Computed values

Formula	Symmetry	Method	Result
C9H16B10N2	P-1, no. 2	r2SCAN+rVV10	average Bader volume per C atom 10.8 Å3; average Bader volume per H atom 9.0 Å3; average Bader volume per B atom 5.4 Å3; average Bader volume per N atom 14.7 Å3
MgPd4Ag3	I4/mmm	r2SCAN	ΔE_f -0.25 eV atom⁻¹
CsNa3U4Mo2O20	P-1, no. 2	r2SCAN	n-type DOS effective mass 25 mₑ; CB effective density of states at room temperature 3.2e+21 per cm³; energy difference between the first and second conduction bands 0.00 eV; hole mass 4.2 mₑ; density of states effective mass of holes 4.5 mₑ; N_V (300 K) 2.4e+20 per cm³
La8Rh5Ir	I-4, no. 82	r2SCAN	average Bader volume per La atom 23.2 Å3; average Bader volume per Rh atom 29.3 Å3; average Bader volume per Ir atom 31.3 Å3
FeNiPd	C2/m, no. 12	r2SCAN	iron site moment 3.21 μ_B; nickel site moment 0.81 μ_B; palladium site moment 0.26 μ_B
CsTlOsO4	I-4, no. 82	r2SCAN+rVV10	electron band mass 4.30 mₑ
RhPt4Cu5	P-1, no. 2	r2SCAN	ρλ along the worst axis 24.2 ×10⁻¹⁶ Ω m²
Sc3Hf4ZrN8	R-3m	r2SCAN	ρλ along the worst axis 10.8 ×10⁻¹⁶ Ω m²
KPu(AsO4)2	C2/m, no. 12	r2SCAN shifted to the HSE06 gap	refractive index n along [010] at λ = 589 nm 1.96; index of refraction at 589 nm along a principal axis tilted 34° from a 1.98; 589 nm refractive index for polarization 32° off the c-axis 2.00
Ta4Nb2Ga3C3	C2/c, no. 15	r2SCAN	N(E_F) with SOC 0.41 per eV per atom
AcPuO5H	C2/c	r2SCAN	m_h* (2° from c) 8.2 mₑ; hole effective mass along the b axis 35 mₑ
RaCoO2Br	Cmcm	r2SCAN+U	nearest-neighbour Co–O distance 1.84 Å; nearest-neighbour Ra–O distance 2.82 Å; nearest-neighbour Ra–Br distance 3.39 Å
MgPd6P	R-3, no. 148	r2SCAN	CIE L* 77; color coordinate a* 2; color parameter b* 6; chroma C* 6
La6ZnIn	I4/mmm, no. 139	r2SCAN	average Bader volume per La atom 34.2 Å3; average Bader volume per Zn atom 30.5 Å3; average Bader volume per In atom 37.0 Å3
Rb2FeF4	I4/mmm, no. 139	r2SCAN+U	stiffness matrix element C11 82.0 GPa; stiffness matrix element C12 21.8 GPa; stiffness matrix element C13 25.1 GPa; stiffness matrix element C33 80.1 GPa; stiffness matrix element C44 11.0 GPa; stiffness matrix element C66 19.7 GPa
MgAuIn	P-62m, no. 189	r2SCAN	ω_p 5.88 eV; RMS Fermi velocity 9.37 ×10⁵ m/s; ρ_0 × λ 14.6 ×10⁻¹⁶ Ω m²; minimum plasma frequency 5.72 eV; largest principal value of ω_p 6.19 eV; ρλ product along the best axis 13.3 ×10⁻¹⁶ Ω m²